β-Si₃N₄(0001) with Si-H and NH surface densities of 6.0 and 6.0 nm⁻², reaction N-H* + Ru(dmbd)(CO)3 → N-Ru(CO)3(dmbd·H)* (Ru(dmbd)(CO)3 = tricarbonyl(2,3-dimethylbutadiene)ruthenium), 10 Pa gas pressure, 1.50 nm² cell | transition-state theory on optB88-vdW//r²SCAN+rVV10 (remark: r2SCAN+rVV10 missed its lab check on sticking probabilities; a lower path may exist; with estimated vibrations) | log10 of the site-normalized net reaction rate in s⁻¹ at 150 °C, with competing channels neglected -29.8 | log10 of the site-normalized net reaction rate in s⁻¹ at 250 °C, with competing channels neglected -24.3 | log10 of the site-normalized net reaction rate in s⁻¹ at 350 °C, with competing channels neglected -20.5 | log10 of the site-normalized net reaction rate in s⁻¹ at 450 °C, with competing channels neglected -17.8
(NH₂ + H)/Si(100)-(2×1) (1 NH₂ and 1 H per dimer, all NH₂ on the same side of the row), reaction [C4H9S]* + MoO2Cl2 → Cl* + [C4H9S]MoO2Cl at a full inhibitor layer of butanethiol (bound by BuSH + NH2* → C4H9S* + NH3; 3.4 per nm²), less one molecule per cell,, 10 Pa gas pressure, 1.18 nm² cell | transition-state theory on optB88-vdW//r²SCAN+rVV10 (remark: not checked against measurements; with estimated vibrations) | common logarithm of the forward reaction rate coefficient (per second, from the adsorbed state) at 400 °C 1.1
bare Cu(100), reaction HfCp(NMe2)3 → Hf(NMe2)3* + C5H5* (HfCp(NMe2)3 = (cyclopentadienyl)tris(dimethylamido)hafnium), 1.01 nm² cell | rev-vdW-DF2//r²SCAN+rVV10 (remark: r2SCAN+rVV10 missed its lab check on barriers; a higher saddle may lie on the way) | ΔE_TS (vs. separated reactants) -0.35 eV
aminated (001) surface of monoclinic HfO₂ with bridging NH₂ and OH densities of 3.8 and 3.8 nm⁻², respectively, MoOCl4 adsorbed, slab cell with a surface area of 1.06 nm² | r²SCAN+rVV10 (remark: not checked against measurements; the slab has a lower form) | molecular adsorption energy, E(surface + molecule) − E(surface) − E(molecule) -1.33 eV
bare W(110), reaction Mo(cht)(CO)3 → C10H7MoO3* + H* (by C-H scission; Mo(cht)(CO)3 = tricarbonyl(cycloheptatriene)molybdenum) at a full inhibitor layer of 3-hexyne (bound by hexyne → C6H9* + ½ H2; 3.4 per nm²), 1.48 nm² cell, gas at 10 Pa | transition-state theory on rev-vdW-DF2//r²SCAN+rVV10 (remark: not checked against measurements; assumes that the H is carried off; from a constrained structure, not a true saddle; the top may be a constrained point on the way into the layer; with estimated vibrations) | log10 of the site-normalized net reaction rate in s⁻¹ at 150 °C, with competing channels neglected -33.3 | log10 of the site-normalized net reaction rate in s⁻¹ at 250 °C, with competing channels neglected -27.8 | log10 of the site-normalized net reaction rate in s⁻¹ at 350 °C, with competing channels neglected -24.1
amorphous InGaZnO₄ surface with an OH density of 6.9 nm⁻², reaction Hf(NEtMe)4 → Hf(NEtMe)3* + NEtMe* (Hf(NEtMe)4 = tetrakis(ethylmethylamido)hafnium), slab cell with a surface area of 2.33 nm² | r²SCAN+rVV10 (remark: this method missed its lab check on barriers; a higher saddle may lie on the way; a lower path may exist; one patch of a glass that a learned potential made; the slab has a lower form) | ΔE_TS (vs. separated reactants) -1.50 eV
amorphous MoO3 with 4.1 OH per nm² (a model of molybdenum's native oxide), tricarbonyl(trimethylenemethane)ruthenium adsorbed on a full inhibitor layer of aniline (bound by aniline + OH* → C6H6N* + H2O; 2.7 per nm²), 1.46 nm² cell, gas at 10 Pa | transition-state theory on HSE06-D3(BJ)//r²SCAN+rVV10 (remark: not checked against measurements; one patch of a glass that a learned potential made; with estimated vibrations) | log10 of the equilibrium fractional coverage by the intact molecule at 250 °C, ignoring reactions -6.1
bare (110) face of molybdenum, reaction MoO2Cl2 → MoO2Cl* + Cl* at a full inhibitor layer of CF3C2H4SH (bound by CF3C2H4SH → C3H4SF3* + ½ H2; 5.9 per nm²), slab cell with a surface area of 1.54 nm² | optB88-vdW//r²SCAN+rVV10 (remark: not checked against measurements; from a constrained structure, not a true saddle; the inhibitors move aside, over an unknown barrier; the top may be a constrained point on the way into the layer) | ΔE_TS (vs. separated reactants) 2.93 eV
distorted cubic TaN(100), bare, reaction MoO2Cl2 → MoO2Cl* + Cl* at a full inhibitor layer of pyridine (bound by pyridine → C5H4N* + ½ H2; 5.2 per nm²), slab cell with a surface area of 1.54 nm² | optB88-vdW//r²SCAN+rVV10 (remark: not checked against measurements; the adsorbed precursor is ionized, so this holds only at about one per cell; the ideal slab's distortion is peculiar to this cell; the reference layer relaxed to a lower form) | transition-state energy relative to the adsorbed state 2.87 eV
bare TiN(100), reaction [C2H5O]* + Mo(cht)(CO)3 → [C2H5O]Mo(cht)(CO)2* + CO (Mo(cht)(CO)3 = tricarbonyl(cycloheptatriene)molybdenum) at a full inhibitor layer of ethanol (bound by EtOH → C2H5O* + ½ H2; 6.7 per nm²), 1.78 nm² cell | r²SCAN+rVV10 (remark: not checked against measurements; from a constrained structure, not a true saddle; its electronic state is in doubt) | transition-state energy relative to the adsorbed state 4.66 eV
Cu2O(100) with 5.6 bridging OH per nm² (a model of copper's native oxide), carrying the product of O-H* + MoF6 → O-MoF5* + HF, reaction MoF5* + H2 → MoHF4* + HF, 1.43 nm² cell | rev-vdW-DF2//r²SCAN+rVV10 (remark: not checked against measurements; other bonds change too; the precursor's own reaction is doubtful) | overall reaction energy, separated reactants to separated products 1.80 eV | product desorption energy 0.74 eV
amorphous Al₂O₃ surface with an OH density of 7.2 nm⁻², reaction butanal → butanal* (bound by its C and its O, with one of the surface's OH pulled off it and onto the C in the product's settled form), slab cell with a surface area of 1.11 nm² | rev-vdW-DF2//r²SCAN+rVV10 (remark: r2SCAN+rVV10 missed its lab check on barriers; one patch of a glass that a learned potential made; the slab has a lower form) | ΔE_TS (vs. separated reactants) 0.34 eV
bare Rh(111), full inhibitor layer of aniline (bound by aniline → C6H6N* + ½ H2), 0.99 nm² cell, 3.0 molecules per nm² | optB88-vdW//r²SCAN+rVV10 (remark: r2SCAN+rVV10 missed its lab check on layers' densities and losses; its electronic state is in doubt) | reaction energy per molecule, averaged over the layer -1.17 eV
bare (0001) face of ruthenium, reaction Ru(acac)2(CO)2 → Ru(acac)2(CO)* + CO* (Ru(acac)2(CO)2 = bis(acetylacetonato)dicarbonylruthenium) at a full inhibitor layer of bis(dimethylamino)dimethylsilane (bound by SiMe2(NMe2)2 → SiC6H17N2* + ½ H2; 1.9 per nm²), slab cell with a surface area of 1.57 nm² | r²SCAN+rVV10 (remark: not checked against measurements; from a constrained structure, not a true saddle; the inhibitors move aside, over an unknown barrier; the top may be a constrained point on the way into the layer; the top may be too high) | ΔE_TS (vs. separated reactants) 0.91 eV | ΔE_TS, inhibited minus uninhibited surface, each at its best site 4.72 eV
hydroxylated rutile SnO2(110), with 4.7 terminal OH and 4.7 bridging OH per nm², MoO2Cl2 adsorbed on a full inhibitor layer of (dimethylamino)trimethylsilane (bound by SiMe3(NMe2) + H* → SiC3H9* + C2H7N; 2.3 per nm²), less one molecule per cell,, 1.29 nm² cell | r²SCAN+rVV10 (remark: not checked against measurements; sensitive to the slab's thickness) | molecular adsorption energy, E(surface + molecule) − E(surface) − E(molecule) -0.99 eV
disordered RuO2 layer on Ru(0001), with 3.8 OH per nm² (a model of ruthenium's native oxide), reaction Ru(tmm)(CO)3 → Ru(tmm)(CO)2* + CO (Ru(tmm)(CO)3 = tricarbonyl(trimethylenemethane)ruthenium) at a full inhibitor layer of pyridine (bound by pyridine → pyridine*; 1.9 per nm²), less one molecule per cell,, 1.57 nm² cell | optB88-vdW//r²SCAN+rVV10 (remark: not checked against measurements; its electronic state is in doubt; one patch of a glass that a learned potential made) | overall reaction energy, separated reactants to separated products 0.30 eV
SiOCH, modeled as methylated amorphous SiO₂ with 2.8 Si-CH₃ and 1.4 OH per nm², reaction O-H* + Co(iPr-amd)2 → O-Co(iPr-amd)* + HiPr-amd (Co(iPr-amd)2 = bis(N,N'-diisopropylacetamidinato)cobalt), slab cell with a surface area of 1.45 nm² | optB88-vdW//r²SCAN+rVV10 (remark: r2SCAN+rVV10 missed its lab check on barriers; one patch of a glass that a learned potential made; the slab may have a lower form) | transition-state energy relative to the adsorbed state 0.20 eV | ΔE_TS (vs. separated reactants) -1.24 eV
bare Pt(111), reaction [C4H7O]* + MoCl5 → Cl* + [C4H7O]MoCl4* at a full inhibitor layer of butanal (bound by butanal → C4H7O* + ½ H2; 5.4 per nm²), 1.67 nm² cell | optB88-vdW//r²SCAN+rVV10 (remark: not checked against measurements; an unconfirmed saddle; the adsorbed precursor is ionized, so this holds only at about one per cell; the reference layer relaxed to a lower form) | transition-state energy relative to the adsorbed state 2.32 eV
Si₀.₅Ge₀.₅(100) surface in which each Si–Ge dimer has OH on Si and H on Ge, with the OH alternating between the two sides of the row, reaction MoO2Cl2 → MoOCl2(H)* + O* (in which the surface's Si-Ge bond parts, with what it took from the surface in brackets, with further changes of bonds), slab cell with a surface area of 1.22 nm² | r²SCAN+rVV10 (remark: one random arrangement of the alloy; other bonds change too) | newly formed O-Si bond length in the product 1.67 angstrom
La₂O₃(0001) (hexagonal, hydroxylated, 10.0 OH/nm²), HfCl4 adsorbed on a full inhibitor layer of butanethiol (bound by BuSH + OH* → C4H9S* + H2O; 5.8 per nm²), 10 Pa gas pressure, 1.20 nm² cell | transition-state theory on HSE06-D3(BJ)//r²SCAN+rVV10 (remark: not checked against measurements; the slab has a lower form; the surface has many forms, and lower ones may exist; with estimated vibrations) | log10 of the equilibrium fractional coverage by the intact molecule at 250 °C, ignoring reactions -9.4
TiN(111), with a full layer of NH in the places of the next N versus amorphous HfO2 with 6.7 OH per nm², initial uptake of tetrakis(tert-butoxo)hafnium with no inhibitor, precursor gas at 10 Pa | transition-state theory on r²SCAN+rVV10 (no better than guessing on published processes) (remark: this method missed its lab check on sticking probabilities; first steps on ideal surfaces, not a film's selectivity; one patch of a glass that a learned potential made; this approach missed its lab check on selectivity; uptake on NH-covered TiN may be too high) | log₁₀ of the NH-covered TiN-to-HfO₂ uptake rate ratio at 150 °C -7.8 | log₁₀ of the NH-covered TiN-to-HfO₂ uptake rate ratio at 250 °C -8.2 | log₁₀ of the NH-covered TiN-to-HfO₂ uptake rate ratio at 350 °C -8.4
GaN(0001), with OH on three in four of the top Ga atoms and H2O on the rest, reaction Mo(CO)6 → Mo(CO)5* + CO, 1.05 nm² cell, gas at 10 Pa | transition-state theory on ωB97M-V//r²SCAN+rVV10 (remark: r2SCAN+rVV10 missed its lab check on sticking probabilities; the polar slab has an unscreened field; the slab has a lower form) | k_B T² d ln k/dT for the reaction from the adsorbed state at 250 °C 1.31 eV | common logarithm of the forward reaction rate coefficient (per second, from the adsorbed state) at 250 °C 0.1 | decadic logarithm of the reverse reaction rate constant, k in s⁻¹, at 250 °C 5.0 | log10 of the reactive uptake coefficient at 250 °C -13.5
4H-SiC(0001) slab with every top-layer silicon atom terminated by one hydrogen atom, reaction Mo(PhEt)2 → Mo(PhEt)* + PhEt (Mo(PhEt)2 = bis(ethylbenzene)molybdenum), slab cell with a surface area of 0.98 nm² | r²SCAN+rVV10 (remark: this method missed its lab check on barriers; a lower path may exist; crowded by its periodic images; on the hexagonally stacked one of this polytype's two terraces) | transition-state energy relative to the adsorbed state 2.18 eV
hydroxylated wurtzite ZnO(0001), with 5.6 bridging OH per nm², reaction Ru(EtCp)2 → Ru(EtCp)* + EtCp* (Ru(EtCp)2 = bis(ethylcyclopentadienyl)ruthenium) at a full inhibitor layer of aniline (bound by aniline + OH* → C6H6N* + H2O; 4.9 per nm²), less one molecule per cell,, 1.44 nm² cell | HSE06-D3(BJ)//r²SCAN+rVV10 (remark: not checked against measurements; a structure isn't fully relaxed; a surface atom is drawn up, over an unknown barrier; from a constrained structure, not a true saddle; the polar slab has an unscreened field) | ΔE_TS (vs. separated reactants) 8.47 eV | transition-state energy relative to the adsorbed state 9.23 eV | ΔE_TS, inhibited minus uninhibited surface, each at its best site 7.93 eV
hydroxylated monoclinic ZrO2(-111), with 4.5 bridging OH per nm², carrying the product of Ru(dmbd)(CO)3 → Ru(dmbd)(CO)2* + CO, reaction Ru(dmbd)(CO)2* + H2 → RuH(CO)2(dmbd·H)*, 10 Pa gas pressure, 1.33 nm² cell | transition-state theory on HSE06-D3(BJ)//r²SCAN+rVV10 (remark: not checked against measurements; an unconfirmed saddle; the product can fall back, so it assumes a further step that takes 1 s; with estimated vibrations) | log10 of the site-normalized net reaction rate in s⁻¹ at 150 °C, with competing channels neglected -14.3 | log10 of the site-normalized net reaction rate in s⁻¹ at 250 °C, with competing channels neglected -13.5 | log10 of the site-normalized net reaction rate in s⁻¹ at 350 °C, with competing channels neglected -13.0 | log10 of the site-normalized net reaction rate in s⁻¹ at 450 °C, with competing channels neglected -12.6
Co(0001), with a full layer of H in fcc hollows, bis(ethylcyclopentadienyl)ruthenium adsorbed, 0.84 nm² cell | rev-vdW-DF2//r²SCAN+rVV10 (remark: not checked against measurements; crowded by its periodic images) | molecular adsorption energy, E(surface + molecule) − E(surface) − E(molecule) -0.90 eV
adsorbate-free (010) face of NiSi (Miller indices referred to the Pnma cell with b shortest), reaction Hf(NMe2)4 → Hf(NMe2)3* + NMe2* (with further changes of bonds; Hf(NMe2)4 = tetrakis(dimethylamido)hafnium), 10 Pa gas pressure, 1.13 nm² cell | transition-state theory on optB88-vdW//r²SCAN+rVV10 (remark: r2SCAN+rVV10 missed its lab check on sticking probabilities; a lower path may exist; crowded by its periodic images; other bonds change too; the product can fall back, so it assumes a further step that takes 1 s; the slab has a lower form) | log10 of the site-normalized net reaction rate in s⁻¹ at 150 °C, with competing channels neglected 0.2 | log10 of the site-normalized net reaction rate in s⁻¹ at 250 °C, with competing channels neglected 2.2 | log10 of the site-normalized net reaction rate in s⁻¹ at 350 °C, with competing channels neglected 1.9 | log10 of the site-normalized net reaction rate in s⁻¹ at 450 °C, with competing channels neglected 1.5
amorphous Ta₂O₅ surface with an OH density of 4.7 nm⁻², reaction Ru(cymene)(chd) → Ru(cymene)* + chd (Ru(cymene)(chd) = (1,3-cyclohexadiene)(p-cymene)ruthenium), 10 Pa gas pressure, 1.27 nm² cell | transition-state theory on r²SCAN+rVV10 (remark: this method missed its lab check on sticking probabilities; a lower path may exist; one patch of a glass that a learned potential made; the slab has a lower form; with estimated vibrations) | log10 of the prefactor of the reaction from the adsorbed state in s⁻¹ at 250 °C 12.0 | common logarithm of the forward reaction rate coefficient (per second, from the adsorbed state) at 250 °C -11.0